DFT results

Formula & System & Method & Remark & Fermi-level-independent charge state within the band gap of Si [e] \\
\hline
an O vacancy near the interface of HfO2 on Si(001) & 2.7 Å into the amorphous HfO2 from interface 1, the upper (001) face of Si against HfO2, at a site bonded to 3 Hf & HSE06 & one site in one model; shallow levels aren't counted; a nearby site is lower; a lower state of another sort isn't counted; a lower structure may be missing & 2 \\
Si dangling bond (backed by three O) with B in place of the Si near the interface of SiO2 on Si(001) & 3.1 Å into the amorphous SiO2 from interface 1 & r²SCAN & one site in one model; shallow levels aren't counted & 0.00 \\
N dangling bond (backed by two Si) with S in place of the N near the interface of Si3N4 on Si(001) & 0.6 Å into the amorphous Si3N4 from interface 2 & HISS & one site in one model; shallow levels aren't counted & 0.00 \\
a Si dangling bond (backed by two N and one O) with P in place of the Si near the interface of Si4O5N2 on Si(001) & 1.9 Å into the amorphous Si4O5N2 from interface 1 & HISS & one site in one model; shallow levels aren't counted & 0.00 \\
Si dangling bond (backed by two Si and one O) with added H near the interface of HfO2/SiO2 on Si(001) & 0.6 Å into the Si from interface 1, the upper (001) face of Si against SiO2 & HISS & one site in one model; shallow levels aren't counted; a lower structure may be missing & 0.00 \\